First-principles data

formula & case & functional & WBI of the Si–N bond to the leaving group & intrinsic atomic orbital partial charge on the central silicon atom [e] & partial charge on the leaving nitrogen from intrinsic atomic orbital analysis [e] & Wiberg index of the Si–O bond just formed \\
\hline
fifth intermediate in the aqueous cleavage of the Si-N bond of Si(NHSiH3)2(NH2)-NH2 (a cluster model of silicon nitride) by water (helped by H2PO4⁻) & 3 further explicit waters, etchant at 1 mol/L, associative path; at this point: adduct & ωB97M-V/SMD//B3LYP-D4 & 0.42 & 1.73 & -0.75 & 0.74 \\